First-principles data

Q: What does HSE06 give for CaBi2Cu2O4Se2 in I4/mmm?
A: The computed band gap is 0.00 eV.

Task: estimate the r2SCAN+rVV10 result for trigonal F6Hg2U in P-31m.
Answer: volume 17.1 Å³ per atom

Task: estimate the r2SCAN result for orthorhombic CrNbZr in Imma.
Answer: nearest neighbours (Cr–Cr) 2.68 Å, nearest neighbours (Nb–Cr) 2.69 Å and nearest neighbours (Zr–Cr) 3.12 Å

Task: estimate the r2SCAN result for Ca2HfNbAs4 in P2/m.
Answer: field gradient Vzz (Hf) -8.97 ×10²¹ V/m², field gradient's asymmetry (Hf) 0.54, quadrupole coupling size (Hf) 731 MHz, highest NQR line (Hf) 152 MHz, field gradient Vzz (Nb) -4.28 ×10²¹ V/m² and field gradient's asymmetry (Nb) 0.68